{"compound": "8-formula-unit CaTiO3 perovskite supercell with 1 Sr substituted for Ca and 1 Zr for Ti", "system": "single SQS, zero stress, space group P1", "method": "r2SCAN+rVV10", "remark": "not checked against measurements", "ECN of Sr": 8.7, "largest deviation of Sr from its ideal lattice site [Å]": 0.10, "average bond length at the Ti sites [Å]": 1.953, "shortest Ti bond length [Å]": 1.872, "ECN of Ti": 5.8, "largest deviation of Ti from its ideal lattice site [Å]": 0.11}